Q: What does hybrid DFT (HSE06) give for Sc on the Hf site in ferroelectric orthorhombic hafnium dioxide (charge +1, spin 1, about C1 symmetry, nucleus: Hf with 7 O at 2.09 to 2.22 Å, 2.14 Å from the atom with the most spin) (remark: a lower, rearranged state exists; the electron may be partly the host's own)?
A: The net spin on the atom (in its Voronoi cell) is -0.013 electrons, the net s spin on the atom (in its PAW sphere) is -0.001 electrons, the net p spin on the atom (in its PAW sphere) is -0.001 electrons and the net d spin on the atom (in its PAW sphere) is -0.013 electrons.

Task: estimate the binary-encounter-Bethe (BEB) theory on G0W0 levels//ωB97X-D3(BJ) result for gaseous SiMe2I (name: iododimethylsilicon) (remark: not checked against measurements).
Answer: total electron-impact ionization cross section at 8 eV 0.0102 Å², total electron-impact ionization cross section at 10 eV 0.436 Å², total electron-impact ionization cross section at 12 eV 1.68 Å², total electron-impact ionization cross section at 15 eV 3.91 Å², total electron-impact ionization cross section at 20 eV 7.83 Å² and total electron-impact ionization cross section at 30 eV 12.6 Å²

Q: What does ωB97M-V//r2SCAN+rVV10 give for the ligand transfer F* + MoO2Cl2 → Cl* + MoO2FCl, which hands Cl to a top Zn atom (originally bonded to 4 F and 1 O) on fluorinated wurtzite ZnO (10$\bar{1}$0) surface with an F coverage of 11.9 nm⁻² (surface unit cell of 1.34 nm²) (remark: not checked against measurements; includes a rearrangement after desorption; other bonds change too; the surface is metastable, as it has a lower form)?
A: The desorption energy of the gaseous product is 0.03 eV.

Q: What does LAK on r2SCAN geometries give for heavily beryllium-doped GaAlAs$_2$ (P-4m2) with 12.5% gallium-site substitution (1.4×10²¹ cm⁻³) (ordered alloy supercell, periodic charge-neutral doping, pristine r2SCAN lattice constants, SOC not included) (remark: not checked against measurements)?
A: The Fermi level below the valence band edge (undoped host with as many holes in jellium) is 0.284 eV.

Task: estimate the harmonic transition-state theory on RPBE//rev-vdW-DF2 result for SiH$_2$I$_2$(ads) → SiH$_2$I(ads) + I(ads) on NbSi$_2$(10$\bar{1}$2) (Si termination, Si precoverage 13.7 nm⁻²) (1.53 nm² surface supercell) (remark: the surface itself rearranges; the layer has a lower arrangement that the search missed).
Answer: log10 of the backward rate constant in s⁻¹ (300 °C, per site at unit coverages) -1.7

Task: estimate the harmonic transition-state theory on RPBE//rev-vdW-DF2 result for the elementary step MoF$_5$* → MoF$_4$* + F* on NH-covered Mo(110) with 10.7 preadsorbed NH per nm² (1.12 nm² surface supercell) (remark: the layer rearranges into a higher form than its reference, and a lower one may exist; an adsorbed state may be short-lived; it may split as it lands; the barrier may be too high, as the path starts above the reactants' lowest state; the saddle has no imaginary mode on a rigid slab; may be too fast, as any rise to the separated fragments isn't counted).
Answer: log10 of the forward rate constant in s⁻¹ (200 °C) 7.0, log10 of the forward rate constant in s⁻¹ (300 °C) 8.0 and log10 of the forward rate constant in s⁻¹ (400 °C) 8.8

Q: What does rev-vdW-DF2 give for adsorbed Si on SiCl-precovered (3.8 nm⁻²) Ni-terminated δ-Ni$_2$Si(100) (cell axes ordered b < a < c) (1.05 nm² surface supercell) (remark: this method missed its lab check on clean surfaces; the surface itself rearranges)?
A: The change in adsorption energy from the clean surface (positive if weaker) is -0.06 eV.

Task: estimate the harmonic transition-state theory on optB88-vdW//rev-vdW-DF2 result for O transfer to the surface (WOCl$_4$* → WCl$_4$* + O*) on the Si-terminated (112) slab of tetragonal WSi$_2$ with a preadsorbed H layer of 7.2 atoms nm⁻² (1.24 nm² surface supercell) (remark: the same calculation in rev-vdW-DF2 missed its lab check on clean surfaces' barriers; the layer rearranges into a higher form than its reference, and a lower one may exist; DFT didn't follow the whole path; may be too fast, as any rise to the separated fragments isn't counted).
Answer: log10 of the forward rate constant in s⁻¹ (200 °C) -1.6, log10 of the forward rate constant in s⁻¹ (300 °C) 1.0 and log10 of the forward rate constant in s⁻¹ (400 °C) 2.8

Q: What does CCSD(T)//ωB97X-D3(BJ) give for gaseous VCl3(NHMe) (name: trichloro(methylamido)vanadium) (remark: not checked against measurements; spin-contaminated)?
A: The anion vertical detachment energy is 3.49 eV.

Q: What does hybrid DFT (HSE06) give for Al-site Zn near the a-Al$_2$O$_3$/a-InGaZnO$_4$ interface (a-InGaZnO$_4$ side, 0.0 Å from interface 1, site with 5 O nearest neighbors) (remark: one site in one model; a metastable level; this method missed its lab check)?
A: The transition level above valence band of amorphous InGaZnO4 (0/-1) is 1.19 eV, the transition level below conduction band of amorphous InGaZnO4 (0/-1) is 1.44 eV, the transition level above valence band of amorphous Al2O3 (0/-1) is 0.80 eV and the transition level below conduction band of amorphous Al2O3 (0/-1) is 4.64 eV.

Task: estimate the r2SCAN on r2SCAN+rVV10 geometries result for intact adsorbed SOCl2 on (2×2)-O_fcc/Ir(111) at θ_O = 0.25 (coverage = 0.98/nm2) (remark: at best metastable, as a reacted form is lower).
Answer: work function with the adsorbate 5.85 eV

Task: estimate the rev-vdW-DF2 result for Ru(CO)$_4$ on Si-precovered (14.4 Si/nm²) Ru/Si-terminated CsCl-type RuSi(110) (0.97 nm² surface supercell) (remark: an adsorbed state may be short-lived).
Answer: net Bader charge on the adsorbate -0.71 e, work function change on adsorption 0.62 eV and highest harmonic wavenumber of the adsorbate 2038 cm-1

Q: What does rev-vdW-DF2 give for loss of one H atom from adsorbed NH$_3$ to the surface, forming NH$_2$* and H*, on Al-terminated NiAl(100) (remark: this method missed its lab check)?
A: The activation barrier from the adsorbed reactant is 0.83 eV and the energy of the transition state relative to the gas-phase reactant is -0.47 eV.

Task: estimate the hybrid DFT (HSE06) result for P on Ge's site next to S on Ge's site in diamond-cubic Ge in Fd-3m (in its lowest form at each charge).
Answer: relaxation volume (charge +1, Fermi level at the valence band top) 0.4 Å³, relaxation volume (charge +1, Fermi level at the conduction band bottom) 8.5 Å³, slope of the formation energy with tensile biaxial strain in the (001) plane (charge +1, Fermi level at the valence band top) -2 meV/%, slope of the formation energy with tensile strain under uniaxial stress along [110] (charge +1, Fermi level at the valence band top, minimum over orientations) -63 meV/% and slope of the formation energy with tensile strain under uniaxial stress along [110] (charge +1, Fermi level at the valence band top, maximum over orientations) 60 meV/%

Task: estimate the hybrid DFT (HSE06) result for a substitutional As dopant neighboring a native Si interstitial in c-silicon (net magnetization 0 μB (q = +3), 1 μB (q = +2)) (remark: one charge is never the lowest (negative U); the pair isn't bound at some charges; such energies were too low in their lab check).
Answer: vertical emission energy if radiative (electron capture at charge +3) 0.65 eV and vertical photoionization energy (hole release from charge +3) 0.49 eV

Task: estimate the B2GP-PLYP-D3(BJ)//ωB97X-D3(BJ) result for the gas-phase ion-pair formation e⁻ + Hf(NMe2)(OH)2 → Hf(OH)2⁻ + NMe2⁺ (rearranged) + e⁻ (remark: not checked against measurements).
Answer: thermochemical threshold energy at 0 K 9.42 eV

Q: What does RPBE//rev-vdW-DF2 give for the dissociation of AlH(CH$_3$)$_2$* into Al(CH$_3$)$_2$* and H* on the Al-terminated θ-CuAl$_2$(001) surface precovered with 6.8 I atoms/nm² (1.46 nm² surface supercell) (remark: the surface itself rearranges; the layer rearranges into a higher form than its reference, and a lower one may exist; any barrier to entering the layer is left out)?
A: The energy of the transition state relative to the gas-phase reactant is 0.61 eV.

Task: estimate the DFT (r2SCAN) result for Ni migration by the vacancy mechanism in RhAl in Pm-3m (on Al's site, paired with a vacancy of Al, rich limits set by the pure elements or spontaneous vacancies, ignoring other compounds) (remark: this method missed its lab check; diffusion in real samples may be far faster).
Answer: activation energy of diffusion with equilibrium vacancies (Rh-rich) 2.75 eV and activation energy of diffusion with equilibrium vacancies (Al-rich) 4.53 eV

Task: estimate the ωB97X-D3(BJ) result for the gas-phase protolysis YCl3 + N2H4 → Y(NH2NH)Cl2 + HCl.
Answer: Y-N distance (new bond in the first product) 2.12 Å, Y-N Mayer bond order (new bond in the first product) 1.16, Hirshfeld charge on the Y in the first product 0.80 e, H-Cl distance (new bond in the second product) 1.28 Å and H-Cl Mayer bond order (new bond in the second product) 0.99

Task: estimate the HSE06 ΔSCF on r2SCAN+rVV10 geometries result for a C atom (bonded to H and 2 O, and to O of the surface) of intact adsorbed HCOOH on bare (111) slab of bixbyite-phase Y$_2$O$_3$ (coverage = 0.52/nm2) (remark: not checked against measurements; at best metastable, as a reacted form is lower).
Answer: core-level C 1s binding-energy shift (relative to C bonded to H and 2 O in gaseous HCOOH) -2.30 eV

Q: What does rev-vdW-DF2 give for SiHCl3 adsorbed on Ni/Si-terminated NiSi(111) precovered with 1.3 iPr-amd per nm² (1.54 nm² cell, iPr-amd: N,N'-diisopropylacetamidinate) (remark: this method missed its lab check on clean surfaces)?
A: The adsorption energy (negative if bound) is -0.48 eV.

Task: estimate the rev-vdW-DF2 result for solid Tb(diglyme)(hfac)3 (molecular crystal, s.g. Pna2₁, 4 formula units per unit cell).
Answer: mean Tb-O bond length 2.418 Å, shortest intermolecular F-F contact 2.69 Å, shortest intermolecular F-H contact 2.49 Å and shortest intermolecular C-C contact 3.44 Å

Task: estimate the r2SCAN+rVV10 result for wurtzite AlN with Mg on 8.33% of the cation sites and Hf on 8.33% of the cation sites ((0001) film at +3% biaxial strain, one quasi-random Al40Mg4Hf4N48 cell, lowest unconstrained path found for polarization reversal in 48 formula units).
Answer: volume per cation site (at the transition state) 22.40 Å³, c/a ratio (at the transition state) 1.484 and calculated band gap (at the transition state) 2.85 eV

Task: estimate the harmonic transition-state theory on RPBE//rev-vdW-DF2 result for the reaction ZrCl4* + SiI3* → ZrCl3* + SiClI3* on Si-terminated ZrSi2(021) (axes c < a < b) (remark: close to its periodic image, so may depend on the cell's size; only an estimate, as no saddle converged; further bonds break past the saddle).
Answer: log10 of the forward rate constant in s⁻¹ (200 °C, per site at unit coverages) 2.6, log10 of the forward rate constant in s⁻¹ (300 °C, per site at unit coverages) 4.4, log10 of the forward rate constant in s⁻¹ (400 °C, per site at unit coverages) 5.7 and log10 of the backward rate constant in s⁻¹ (300 °C, per site at unit coverages) 9.8

Q: What does transition-state theory on PBEsol with r2SCAN+rVV10's prefactor give for a single Co adatom supported on a MoSe$_2$ monolayer sheet (remark: the same calculation in r2SCAN+rVV10 missed its lab check on barriers; assumes that the spin changes freely along the path)?
A: The rate per path of hopping in the easiest direction (25 °C) is 3.4e-11 s⁻¹, the rate per path of hopping in the easiest direction (100 °C) is 2.3e-06 s⁻¹, the rate per path of hopping in the easiest direction (250 °C) is 0.73 s⁻¹ and the rate per path of hopping in the easiest direction (400 °C) is 820 s⁻¹.

Task: estimate the RPBE result for BP (boron phosphide) in F$\bar{4}$3m (under uniaxial tension along [111], all other stress components relaxed).
Answer: true tensile stress (at 1% tensile strain) 3.82 GPa, true tensile stress (at 2.5% tensile strain) 9.18 GPa, true tensile stress (at 5% tensile strain) 17.1 GPa, true tensile stress (at 7.5% tensile strain) 23.6 GPa, true tensile stress (at 10% tensile strain) 28.6 GPa and true tensile stress (at 12.5% tensile strain) 31.9 GPa

Q: What does HISS give for an N DB with two Ga back bonds and one Al back bond near the SiO$_2$/Al$_{0.25}$Ga$_{0.75}$N interfaces on the polar faces (0.8 Å into the Al0.25Ga0.75N from interface 2, the N face, (000-1), of Al0.25Ga0.75N against SiO2, total charge 0, reaction: N-H + H′2 → N-H′ + HH′) (remark: one path at one site in one model; not checked against measurements)?
A: The energy of the initial state relative to the neutral passivated site alone and H2 in the gas is 0.00 eV, the energy of the transition state relative to the neutral passivated site alone and H2 in the gas is 2.37 eV and the energy of the final state relative to the neutral passivated site alone and H2 in the gas is 0.00 eV.

Q: What does PBEsol on HSE06 geometries give for Zr on the La site neighboring an O vacancy defect in hexagonal lanthanum(III) oxide (charge -2, spin 3/2, on the O site with 4 La at a mean 2.39 Å, about C3v symmetry, nucleus: La with 7 O at 2.39 to 2.79 Å, 3.87 Å from the atom with the most spin, mean of 3 alike)?
A: The net spin on the atom (in its Voronoi cell) is 0.037 electrons.

Task: estimate the LAK on r2SCAN geometries result for an O atom (bonded to 2 Ga and 1 Zn; 3.81 Å from the defect) at interstitial H (charge +1; as a hydroxyl; nearest metals Ga at 2.4 Å, Zn at 2.6 Å, Zn at 2.6 Å, Ga at 2.8 Å and Zn at 3.1 Å) in amorphous multicomponent oxide with In, Ga and Zn cations in a mole ratio of 1:3:6 (remark: such values missed their lab check; a learned potential made the glass).
Answer: quadrupole coupling C_Q of ¹⁷O 3.98 MHz

Q: What does hybrid DFT (HSE06) give for interstitial H near SiO$_2$ on Si-strained Si$_{0.75}$Ge$_{0.25}$(110) (distance from interface 2 9.4 Å into Si$_{0.75}$Ge$_{0.25}$, charge +1 structure bonded to 1 Ge + 1 Si, charge -1 structure bonded to 1 Si) (remark: one site in one model; its depth differs with its charge)?
A: The net spin moment (charge state -1) is 0.00 μB, the length of the H atom's shortest bond, to Si (charge state -1) is 1.633 Å and the intrinsic atomic orbital (IAO) charge of the H atom (charge state -1) is -0.22 e.

Task: estimate the TASK result for a Ga vacancy near the Si$_3$N$_4$/Al$_{0.25}$Ga$_{0.75}$N interface, polar faces (Al$_{0.25}$Ga$_{0.75}$N side of interface 1 with Si$_3$N$_4$ (Al$_{0.25}$Ga$_{0.75}$N(0001), metal polarity), distance 3.2 Å) (remark: one site in one model; a metastable level in HSE06; a broken-symmetry spin state; the same calculation in HSE06 missed its lab check).
Answer: transition level above valence band of Al0.25Ga0.75N (+1/0) 0.29 eV

Q: What does DFT (r2SCAN) give for an In atom (neighbours O at 2.03, 2.06 and 2.10 Å; nearest metal Zn at 2.70 Å; 3.54 Å from the defect) with the most spin in its sphere at an O vacancy holding one H (charge 0; as H on metal; the missing O was bonded to 2 In and 1 Zn; nearest metals Zn at 1.8 Å, In at 1.8 Å, In at 3.3 Å, Ga at 3.5 Å and In at 3.5 Å) in amorphous In-Ga-Zn oxide (In:Ga:Zn = 4:2:3) (remark: a learned potential made the glass; it may ionize in a larger cell; this form is never the stable one in HSE06)?
A: The net s spin on the atom (in its PAW sphere) is 0.138 electrons, the net p spin on the atom (in its PAW sphere) is 0.079 electrons and the net d spin on the atom (in its PAW sphere) is 0.001 electrons.